Calculations on a C atom (bonded to 2 H, N and C) of intact adsorbed (3-dimethylaminopropyl)dimethylindium on bare (111)-oriented copper surface (at a coverage of 1.14/nm²) with RPBE ΔSCF on r2SCAN+rVV10 geometries (remark: its lab check passed, but had no case like this; partly dissociated, with a bond stretched by over 18%; at best metastable, as a reacted form is lower) yield a core-level C 1s binding energy (from the Fermi level, calibrated to one measured line) of 285.33 eV.
Calculations on a C atom (bonded to N and 3 C; one of 2 alike) of intact adsorbed Mo(NtBu)2(NMe2)2 on hydroxylated monoclinic HfO2(-111), with 2.3 terminal OH and 2.3 bridging OH per nm² (coverage 0.57 per nm²) with HSE06 ΔSCF on r2SCAN+rVV10 geometries (remark: its lab check passed, but had no case like this) yield a core-level C 1s binding energy (from the vacuum level of the adsorbate-free surface, calibrated to one measured line) of 291.04 eV.
With RPBE ΔSCF on r2SCAN+rVV10 geometries, we obtain for a C atom (bonded to 2 F, and to 3 Mo of the surface) of intact adsorbed CF2 on bare (110)-oriented molybdenum surface (at a coverage of 0.89/nm²) (remark: its lab check passed, but had no case like this; at best metastable, as a reacted form is lower) a core-level C 1s binding energy (from the Fermi level, calibrated to one measured line) of 286.60 eV.
With r2SCAN ΔSCF on r2SCAN+rVV10 geometries, we obtain for a C atom (bonded to 3 H and Al; one of 2 alike) of intact adsorbed AlMe2(OiPr) on bare (111)-oriented aluminum surface (at a coverage of 0.91/nm²) (remark: its lab check passed, but had no case like this) a core-level C 1s binding energy (from the Fermi level, calibrated to one measured line) of 283.51 eV.